Simulation summary

| crystal | case | functional | remark | result |
|---|---|---|---|---|
| bare RuAl(110) | Hf atom (in C11H22HfN3; bonded to 3 N and C, and to Ru and Al of the surface) of reacted HfCp(NMe2)3 (split into C11H22HfN3 (on Al and Ru) and H (on Ru)), coverage 1.00 per nm² | PBEsol ΔSCF on r²SCAN+rVV10 geometries | not checked against measurements; other products may be lower; less sure for a transition metal in a compound | core-level Hf 4f7/2 binding-energy shift (relative to Hf bonded to 3 N and 5 C in gaseous HfCp(NMe2)3, after adding the adsorbate-free surface's work function) -0.39 eV |
| gaseous hafnium tetrafluoride (HfF4) | Hf atom (bonded to 4 F), isolated gas-phase molecule | r²SCAN ΔSCF on r²SCAN+rVV10 geometries | its lab check passed, but lacked some of these elements; less sure for a transition metal in a compound | core-level Hf 4f7/2 binding-energy shift (relative to Hf bonded to 4 Cl in gaseous HfCl4) 0.94 eV; initial-state part of the Hf 4f7/2 shift (relative to Hf bonded to 4 Cl in gaseous HfCl4) -0.47 eV; final-state (screening) part of the Hf 4f7/2 shift (relative to Hf bonded to 4 Cl in gaseous HfCl4) 1.41 eV |
| hydroxylated monoclinic HfO₂(-111) surface (2.3 terminal OH/nm², 2.3 bridging OH/nm²) | surface Hf atom (bonded to 6 O, and to O of the adsorbate; 1.7 Å below the adsorbate-free surface's top heavy atom) beside adsorbed atomic O, at a coverage of 0.76/nm² | r²SCAN ΔSCF on r²SCAN+rVV10 geometries | its lab check passed, but had no case like this; less sure for a transition metal in a compound | core-level Hf 4f7/2 binding-energy shift (relative to the substrate's own line) 0.06 eV; initial-state part of the Hf 4f7/2 shift (relative to the substrate's own line) -0.12 eV; final-state (screening) part of the Hf 4f7/2 shift (relative to the substrate's own line) 0.18 eV |
| bare monoclinic ZrO2(-111) | Hf atom (bonded to 4 N, and to 2 O of the surface) of intact adsorbed Hf(NMe2)4, coverage 0.75 per nm² | HSE06 ΔSCF on r²SCAN+rVV10 geometries | not checked against measurements; less sure for a transition metal in a compound | core-level Hf 4f7/2 binding-energy shift (relative to Hf bonded to 4 N in gaseous Hf(NMe2)4) 0.21 eV |
| amorphous SiO2 with 4.1 OH per nm² | Hf atom (in C3H8HfN; bonded to N, and to 4 O of the surface) of the adsorbed product of the step O-H* + (O)2Hf(NEtMe)2* → (O)3Hf(NEtMe)* + HNEtMe (earlier: Hf(NEtMe)4 binds at O-H and loses NEtMe as HNEtMe, then the grafted group loses NEtMe as HNEtMe to another O-H), coverage 0.69 per nm² | PBEsol ΔSCF on r²SCAN+rVV10 geometries | not checked against measurements; one small patch, and a learned potential made the glass; the surface is metastable, as it has a lower form; the product may have lower forms; less sure for a transition metal in a compound | core-level Hf 4f7/2 binding-energy shift (relative to Hf bonded to 4 N in gaseous Hf(NEtMe)4) 2.24 eV |
| clean (110) surface of tungsten | Hf atom (bonded to 4 Cl, and to 4 W of the surface) of intact adsorbed HfCl4, at a coverage of 0.88/nm² | PBEsol ΔSCF on r²SCAN+rVV10 geometries | not checked against measurements; less sure for a transition metal in a compound | core-level Hf 4f7/2 binding-energy shift (relative to Hf bonded to 4 Cl in gaseous HfCl4, after adding the adsorbate-free surface's work function) -3.94 eV |
| Mo(110), with half a layer of O in threefold hollows (2×1) | Hf atom (in Cl3Hf; bonded to 3 Cl, and to 2 O and Mo of the surface) of the adsorbed product of the step HfCl4 → HfCl3* + Cl*, coverage 0.89 per nm² | RPBE ΔSCF on r²SCAN+rVV10 geometries | not checked against measurements; the product may have lower forms; less sure for a transition metal in a compound | core-level Hf 4f7/2 binding-energy shift (relative to Hf bonded to 4 Cl in gaseous HfCl4, after adding the adsorbate-free surface's work function) -2.89 eV |
| TiN(111), with a full layer of O in the places of the next N, and H on one O in three | Hf atom (bonded to 4 F, and to O of the surface) of intact adsorbed HfF4, coverage 1.08 per nm² | r²SCAN ΔSCF on r²SCAN+rVV10 geometries | not checked against measurements; an idealized termination; less sure for a transition metal in a compound | core-level Hf 4f7/2 binding-energy shift (relative to Hf bonded to 4 F in gaseous HfF4, after adding the adsorbate-free surface's work function) -4.15 eV; initial-state part of the Hf 4f7/2 shift (relative to Hf bonded to 4 F in gaseous HfF4, after adding the adsorbate-free surface's work function) -1.26 eV; final-state (screening) part of the Hf 4f7/2 shift (relative to Hf bonded to 4 F in gaseous HfF4, after adding the adsorbate-free surface's work function) -2.89 eV |